Calculated properties

## Pca2₁ HfO2 with 6.25% Ti on the cation sites, (001) film, biaxial strain ε = -3%, one Hf30Ti2O64 quasirandom cell, lowest-lying unconstrained +P to −P path found, 32 f.u.
r2SCAN+rVV10 results
volume per cation site (at the transition state): 31.64 Å³
theoretical band gap (at the transition state): 3.44 eV

## polar orthorhombic ZrO2 containing Si on 3.12% of cation sites and uncompensated V_O on 1.56% of O sites, stress-free, single Zr31SiO63 special quasirandom structure, collective polarization reversal through the nonpolar tetragonal intermediate
r2SCAN+rVV10 results
volume per cation site (at the transition state): 33.86 Å³
theoretical band gap (at the transition state): 1.46 eV

## (Zn, Nb) co-doped layered hexagonal GaN with 8.33% Zn and 4.17% Nb on the cation sites, layers held flat, fully relaxed, single Ga42Zn4Nb2N48 SQS
r2SCAN+rVV10 results
volume per cation site: 22.51 Å³
c/a ratio: 1.426

## NaCl-type GaN with zinc substituting for 12.5% of the cations and charge-balancing vacancies at 4.17% of the nitrogen positions, fully relaxed, single Ga42Zn6N46 SQS
r2SCAN+rVV10 results
volume per cation site: 19.10 Å³

## wurtzite AlN with Gd on 33.3% of the cation sites, (0001) film at -2% biaxial strain, one quasi-random Al32Gd16N48 cell, uniform polarization reversal through the layered hexagonal structure
r2SCAN+rVV10 results
remark: 4f levels left out
volume per cation site (at the transition state): 25.25 Å³
c/a ratio (at the transition state): 1.648
theoretical band gap (at the transition state): 2.07 eV

## Pca2₁ Hf0.5Zr0.5O2 with 6.25% Ge on the cation sites, Hf15Zr15Ge2O64 SQS (one configuration), (111) film strained biaxially by -1%, collective polarization reversal, anions crossing the cation planes, Pbcm-mediated
r2SCAN+rVV10 results
volume per cation site (at the transition state): 32.32 Å³
theoretical band gap (at the transition state): 4.15 eV

## polar orthorhombic (Pca21) ZrO2 with Ce on 6.25% of the cation sites, (111) film at 0% biaxial strain, one quasi-random Zr30Ce2O64 cell
r2SCAN+rVV10 results
volume per cation site: 34.41 Å³
mean polar displacement of the anions from their fluorite sites: 0.277 Å
mean in-plane stress (positive if tensile): 0.2 GPa

## polar Pca2₁ HfO2 with cation-site fractions of 3.12% Al and 3.12% Ta, no applied stress, one quasirandom Hf30AlTaO64 supercell, lowest-energy route found for polarity inversion of 32 f.u., path unconstrained
r2SCAN+rVV10 results
volume per cation site (at the transition state): 33.06 Å³
theoretical band gap (at the transition state): 4.44 eV